HfSnPtS6 (space group Cm) | r2SCAN+D3(BJ) | enthalpy of mixing ΔH_mix from the C2/m end members Sn2PtS6 and Hf2PtS6 14.63 meV per atom